First-principles data

compound & system & functional & remark & core-level Ta 4f7/2 binding energy (from the Fermi level, calibrated to one measured line) [eV] \\
\hline
bare cubic TaN(100), distorted & surface Ta atom (bonded to 5 N, and to S of the adsorbate; 0.6 Å below the adsorbate-free surface's top heavy atom; one of 2 alike) beside reacted H2S (split into SH (on Ta) and H (on Ta)), coverage 0.65 per nm² & r2SCAN ΔSCF on r2SCAN+rVV10 geometries & its lab check passed, but had no case like this; the thin slab distorts; the surface is metastable, as it has a lower form; the slab is probably too thin, so it may be 0.4 eV off; its calibration, in a metal, may not carry over; other products may be lower & 23.75 \\